Sn3Si2GeN8 (#8) by DFT (PBEsol) (remark: doubtful) → static dielectric constant 20.5
Sc5AgS8 (#216) by DFT (PBEsol) (remark: doubtful) → static dielectric constant 15.5
scheelite-type RbReO4, +1% (100) biaxial strain by DFT (PBEsol) → static dielectric constant 5.4
KScBi2O6 (#146) by DFT (PBEsol) (remark: doubtful) → static dielectric constant 23.4
Cs2SiF6 (Fm-3m) by DFT (r2SCAN) → static dielectric constant 4.9
Li2CaGeSe4 (I-42m) by DFT (PBEsol) (remark: doubtful) → static dielectric constant 14.0
Rb6H4ClF (#12) by r2SCAN+D3(BJ) → static dielectric constant 7.3
BeGeN2 (I-42d) by DFT (PBEsol) → static dielectric constant 9.5